Within LAK with a full core hole on r2SCAN geometries, an O atom (of a hydroxyl; neighbours Zn at 2.05 Å (which has 4 O), Zn at 2.09 Å (4 O), Zn at 2.13 Å (5 O); H at 0.968 Å; 0.97 Å from the defect) at interstitial H (charge +1; as a hydroxyl; nearest metals Zn at 2.3 Å, Zn at 2.4 Å, Zn at 2.5 Å, Zn at 2.6 Å and Zn at 2.7 Å) in amorphous In-Zn oxide (In:Zn = 1:3) (1 eV broadening, energy scale calibrated to ZnO's measured peak) (remark: not checked against measurements; a learned potential made the glass) is found to have a cross section at the 1st of 2 maxima in the O K-edge NEXAFS spectrum of 1.19 Mb and an O K-edge XANES peak height (absolute cross section, 2nd of 2 peaks) of 1.06 Mb. A surface Si atom (bonded to 3 O, and to O of the adsorbate; 3.0 Å below the adsorbate-free surface's top heavy atom) beside reacted acetone (inserted into a surface Si-O bond) on dried amorphous SiO$_{2}$ substrate with exposed, strained silicon sites and 1.4 × 10¹⁴ free OH groups per cm² (0.69 nm⁻² coverage) was studied in r2SCAN ΔSCF on r2SCAN+rVV10 geometries (remark: its lab check passed, but had no case like this; one small patch, and a learned potential made the glass; the surface is metastable, as it has a lower form; other products may be lower), where its binding energy E$_{b}$ of the silicon 2p3/2 level with respect to the vacuum level of the surface without adsorbates (calibrated to one measured line) equals 108.77 eV, its Si 2p3/2 relative binding energy (substrate line set to zero) equals -0.04 eV, its Si 2p3/2 BE shift from the substrate line (initial-state part only) equals -0.04 eV and its Si 2p3/2 final-state shift vs. the substrate line equals 0.00 eV. a single Rh adatom at an Ni-substituted A-type step of Rh(111), with every second edge atom replaced by Ni was studied in transition-state theory on r2SCAN+rVV10 with PBEsol's prefactor (remark: this method missed its lab check on barriers; the slab's magnetism may be an artefact; the added element's arrangement is assumed), where its hop-over (roll-over) step-descent rate per path at 25 °C equals 3.9 s⁻¹, its hop-over (roll-over) step-descent rate per path at 100 °C equals 870 s⁻¹, its hop-over (roll-over) step-descent rate per path at 250 °C equals 410000 s⁻¹ and its hop-over (roll-over) step-descent rate per path at 400 °C equals 1.3e+07 s⁻¹. The reaction BCl3 → BCl2* + Cl* on clean Si$_{0.5}$Ge$_{0.5}$(100)-p(2×2) with buckled dimers (cell footprint 1.22 nm²) was studied in optB88-vdW//r2SCAN+rVV10 (remark: not checked against measurements; one random arrangement of the alloy), where its reaction energy to the adsorbed products, relative to the separated reactants equals -1.75 eV. a Pca2_1 Hf$_{0.5}$Zr$_{0.5}$O$_{2}$ (111) slab in vacuum (6 cation layers) (P ∥ c, alternating Hf/Zr planes, 1 × (OH⁻ on the P+ face, H⁺ on the P− face) adsorbed per 45 Å²) was studied in r2SCAN+rVV10 (remark: not checked against measurements), where its surface stress component parallel to the 7.14 Å lattice vector (positive = tensile) equals 5.43 N/m, its surface stress perpendicular to the 7.14 Å cell edge (tensile positive) equals 3.00 N/m and its absolute shear surface stress along the 7.14 Å lattice vector equals 0.14 N/m. the dissociation of adsorbed CHCHCHCHC to adsorbed CHCHCHC and CH on Si-terminated TiSi(210) (lattice constants b < c < a) was studied in rev-vdW-DF2 (remark: not checked against measurements), where its reaction energy with each species adsorbed separately equals 0.00 eV. Within ωB97M-V//ωB97X-D3(BJ), the gas-phase ion-pair formation e⁻ + TaEt → Ta⁺ + C2H5⁻ + e⁻ (remark: not checked against measurements; an atom's spin-orbit lowering may be too small) is found to have a minimum energy thermochemically required for the reaction at 0 K of 10.21 eV. Within LAK with a full core hole on r2SCAN geometries, the O atom (of those within 4 Å) whose 1s level changes most at an O vacancy (charge 0) in amorphous In-Ga-Zn oxide (In:Ga:Zn = 1:2:1) (remark: such values missed their lab check; a learned potential made the glass; some sites include a lasting rearrangement of the glass) is found to have a ⟨E$_{onset}$⟩ of the O K edge (mean of 16 sites, σ$_{abs}$ = 0.25 Mb, broadening 1 eV, aligned to exp. ZnO peak) of 531.87 eV, an O K-edge XANES onset energy (minimum across 16 sites, 0.25 Mb cross-section criterion, 1 eV broadening, energy scale aligned with the measured ZnO peak) of 530.45 eV, an O K-edge XANES onset energy (maximum across 16 sites, 0.25 Mb cross-section criterion, 1 eV broadening, energy scale aligned with the measured ZnO peak) of 532.71 eV, a 1σ spread in the O K-edge onset energy across 16 sites of 0.63 eV, an O K-edge XANES onset at 0.25 Mb (mean of the 4 sites with 2 Ga and 1 Zn nearest neighbours, broadened by 1 eV, energy scale aligned to the measured ZnO peak) of 532.23 eV and an average K-edge X-ray absorption threshold of the 4 oxygen sites bound to 1 In, 1 Ga and 1 Zn, taken where the cross section reaches 0.25 Mb with 1 eV broadening and calibration against the measured peak of ZnO of 531.65 eV.